compound  space group  method  average distance from the Cu site to its 4 nearest neighbors [Å]
Cu<sub>5</sub>MgO<sub>6</sub>  No. 8  DFT (PBE)  1.969
SnCuO<sub>2</sub>  No. 6  PBE+D3(BJ)  2.073
CuMgO2  Cm, no. 8  DFT (PBE)  1.989
Cu<sub>4</sub>CdZnO<sub>6</sub>  No. 8  DFT (PBE)  1.960
CuZn3O4  Cm  DFT (PBEsol)  1.967
Cu<sub>5</sub>MgS<sub>6</sub>  No. 8  DFT (PBE)  2.272